Calculated properties

Task: estimate the DFT (r2SCAN) result for N on O's site in amorphous InGaZnO4 (charge 0, with N bonded to Ga at 1.99 Å, In at 2.12 Å, In at 2.18 Å, In at 2.52 Å) (remark: a learned potential made the glass).
Answer: net atomic charge of that N from Bader analysis -1.20 e

Q: What does DFT (r2SCAN) give for N on O's site in amorphous In-Ga oxide (In:Ga = 1:5) (charge 0, with N bonded to Ga at 1.87 Å, Ga at 1.89 Å, In at 2.14 Å) (remark: a learned potential made the glass)?
A: The net atomic charge of that N from Bader analysis is -1.13 e.

Task: estimate the DFT (r2SCAN) result for nitrogen incorporated in place of oxygen in the amorphous Ga2O3 network (charge state q = 0, N with Ga neighbors at 1.88 Å, 1.93 Å and 1.96 Å) (remark: a learned potential made the glass).
Answer: net atomic charge of that N from Bader analysis -1.18 e

Q: What does DFT (r2SCAN) give for substitutional N at the O site in a-InGaZnO with In:Ga:Zn = 1:3:2 (charge state q = 0, N with Ga neighbors at 1.89 Å, 1.90 Å and 1.91 Å) (remark: a learned potential made the glass)?
A: The net atomic charge of that N from Bader analysis is -1.22 e.

Q: What does DFT (r2SCAN) give for substitutional N at the O site in a-InGaZnO with In:Ga:Zn = 2:1:3 (charge state q = 0, N with In neighbors at 2.12 Å, 2.19 Å and 2.21 Å) (remark: a learned potential made the glass)?
A: The net atomic charge of that N from Bader analysis is -1.12 e.

Task: estimate the DFT (r2SCAN) result for N on O's site in amorphous In-Ga-Zn oxide (In:Ga:Zn = 2:2:1) (charge 0, with N bonded to Ga at 1.90 Å, Ga at 1.92 Å, In at 2.24 Å) (remark: a learned potential made the glass).
Answer: net atomic charge of that N from Bader analysis -1.16 e

Q: What does DFT (r2SCAN) give for N-doped amorphous In-Ga-O (one N_O, In:Ga = 3:1) (q = 0, N bound to Ga (1.90 Å), In (2.14 Å) and In (2.18 Å)) (remark: a learned potential made the glass)?
A: The net atomic charge of that N from Bader analysis is -1.15 e.